Calculated properties

Formula	Symmetry	System	Method	Remark	Result
monoclinic PdNiPt10	P2/m, monoclinic	-	PBEsol	-	net magnetization 0.0 μB per atom
β-acetonitrile (C2H3N)	Cmc21	at 2 GPa	DD-PBE0	-	theoretical direct band gap 10.25 eV
orthorhombic Pd2CaSrO6	Amm2, orthorhombic	-2.4% strain applied along the [010] axis	LDA	doubtful	average electron effective mass 1.51 m_e
BaSrZrTiO6	F-43m	+3% uniaxial strain along [001]	r2SCAN	-	volume per atom 14 Å³ per atom
MoPt2Co	Cmcm	-	r2SCAN	-	density of electronic states g(E) within roughly 0.2 eV on either side of the Fermi level 0.918 states/eV per atom; spin polarization near the Fermi level -12.16 %; maximum local spin moment 1.724 Bohr magnetons
orthorhombic Nb3TiY2Ge4	C222, orthorhombic	-	PBEsol	-	volume per atom 19 Å³ per atom
trigonal Pt2HfS6	P-31m, trigonal	-	evGW0@r2SCAN	-	theoretical direct band gap 2.323 eV
hexagonal PbRbP	P63mc, hexagonal	-	MVS	-	hole conductivity effective mass (directional harmonic mean) 0.559 m_e